compound; space group; system; theory; remark; result
orthorhombic LaGaO₃; Pnma, orthorhombic; Cu_{Ga}, 1 in 8; PBE0; -; "calculated energy separation between the highest filled and lowest empty states 3.345 eV; net μ_spin per cell 2 μB; maximum site-projected spin moment 1.100 μB"
In4Al3As4Sb3; Cm; -; HSE; -; calculated energy separation between the highest filled and lowest empty states 0.178 eV
In4AsSb3; I-42m; neutral As-on-Sb antisite (site 1 of 2), 32-atom cell; r²SCAN; -; calculated energy separation between the highest filled and lowest empty states 0.000 eV
Ga1 O4 V1; Pnc2, orthorhombic; Si_{Ga}, 25% Si; DD-RSH-CAM; -; "calculated energy separation between the highest filled and lowest empty states 3.701 eV; net μ_spin per cell 1 μB; maximum site-projected spin moment 0.865 μB"
Ga3Al5As3Sb5; Cm; -; GGA-PBEsol; -; calculated energy separation between the highest filled and lowest empty states 0.000 eV
Li1 Nb1 O6 Sc2; R3, rhombohedral; Mo_{Nb}, 1 in 4; HISS; -; "calculated energy separation between the highest filled and lowest empty states 2.764 eV; net μ_spin per cell 1 μB"
Li2 O3 Ta1; Fddd, orthorhombic; Cd_{Li} (site 1 of 2), 6.25% Cd; HSE; doubtful: a missing or small moment may come from starting with too little spin, or none; calculated energy separation between the highest filled and lowest empty states 0.000 eV
Cd7 S7 Te1 Zn1; R3m, rhombohedral; neutral Va_{S} (site 6 of 7), 48-atom cell; PBEsol+D3; -; calculated energy separation between the highest filled and lowest empty states 0.000 eV
PtS; P42/m; Ni substituting for Pt (site 3 of 3), 1 in 16; GFN1-xTB (tight binding); -; calculated energy separation between the highest filled and lowest empty states 0.137 eV
Al1 As2 In5 Sb4; Pm, monoclinic; Pb_{In} (site 1 of 5), 1 in 10; SCAN+rVV10; -; calculated energy separation between the highest filled and lowest empty states 0.000 eV
Cd1 Mg3 O8 Zn4; P3m1, trigonal; neutral Va_{Zn} (site 1 of 4), 48-atom cell; DD-RSH-CAM; doubtful: the step to a band edge, which was taken from another method's bands, may not hold here; calculated energy separation between the highest filled and lowest empty states 0.382 eV
trirutile NiTa₂O₆; -; Ge_{Ni}, 1 in 4; HSE; -; "calculated energy separation between the highest filled and lowest empty states 1.728 eV; net μ_spin per cell 6 μB; maximum site-projected spin moment 1.760 μB"
Ga6 In1 Sb7; R3m, rhombohedral; -; GGA-PBEsol; doubtful: it relaxed to a cell whose proportions differ from the given one's by over 8%; calculated energy separation between the highest filled and lowest empty states 0.000 eV
stannite Cu₂CdGeSe₄; -; -; WC; -; calculated energy separation between the highest filled and lowest empty states 0.000 eV
Ni1 O3 Pt1; R3̄, rhombohedral; Cl_{O}, 1 in 24; r2SCAN0; not the ground state; "calculated energy separation between the highest filled and lowest empty states 2.844 eV; net μ_spin per cell 15 μB; maximum site-projected spin moment 1.773 μB"
TaFe2Al; P4/mmm; -; r2SCAN+rVV10; -; calculated energy separation between the highest filled and lowest empty states 0.000 eV